compound  symmetry  functional  peak electromechanical coupling k² of the shear thickness mode [%]  highest transverse thin-film piezoelectric coefficient e31,f [C/m2]  energy-harvesting figure of merit FOM_max [GPa]
Al2MgO6Ti  R3  r2SCAN meta-GGA  2.8  1.01  8.2
AgInTe2  Pna21  r²SCAN+rVV10 and r²SCAN  0.5  0.15  0.22
hocartite (Ag2FeS4Sn)  -  r²SCAN and PBEsol+U  1.6  0.22  0.5
CuO12V5  C2  PBEsol+U  2.8  0.40  1.2